DFT results

Crystal; Space group; Case; Theory; ΔHf [eV atom⁻¹]; experiment
chromium gallium carbide (Cr₂GaC); R-3m; -; DFT (r2SCAN); -0.08; -
Ru₂Ti₂Si; P6₃/mmc; -; DFT (r2SCAN); -0.83; -
WCoBO₆; P2₁2₁2₁; -; r2SCAN+U; -1.97; -
potassium fluoride (KF); Amm2; -; DFT (r2SCAN); -2.69; KF (Fm-3m): formation enthalpy = -567.3 kJ/mol (298 K)
Mn₂SiTe₄; P-4m2; -; r2SCAN+rVV10; -0.30; -
BiPb₇Pd₈CoZr₈; R3m; -; DFT (r2SCAN); -0.55; -
RuSr₂IO₆; P-1; -; DFT (r2SCAN); -1.83; -
Al₄RuFe₃; I4/mmm; -; DFT (r2SCAN); -0.32; -
MnTi2GeO6; P-3; -; r2SCAN+U; -2.65; -
germanium disulphide (GeS₂); P4₂/nmc; -; r2SCAN+rVV10; -0.37; GeS2 (phase not stated): formation enthalpy = -125.4 kJ/mol (298 K)
PtMoO5; P21/c; -; r2SCAN+rVV10; -1.44; -
Be2AlPN4; Pmn21; -; r2SCAN+rVV10; -1.36; -
AgLa₃O₅; Pnma; -; DFT (r2SCAN); -3.02; -
SbS2F6; C2; -; r2SCAN+rVV10; -1.90; -
FeNiAs; P4/nmm; no spin; DFT (r2SCAN); 0.10; -
Tc₃AlCu₃LaO₁₂; R-3; -; hybrid DFT (HSE06); -1.78; -
BiAsS₃; P2₁; -; r2SCAN+rVV10; -0.28; -
Tc₄Li₂O₉; P-3c1; -; DFT (r2SCAN); -1.76; -
Ba₅B₂₉O₄; P2₁/c; -; DFT (r2SCAN); -0.91; -
Sc₃BSe₆; P31m; -; r2SCAN+rVV10; -1.41; -
Ga₂Co₃Fe₃; Pmmm; -; DFT (r2SCAN); -0.16; -
Zn2Ge4(NH3)4(CH3)4SeS7; P1; -; hybrid DFT (HSE06); -0.38; -
ZnCoZr₃; P4mm; -; DFT (r2SCAN); -0.24; -
InMg₃Sr; Immm; spin polarisation off; DFT (r2SCAN); -0.22; -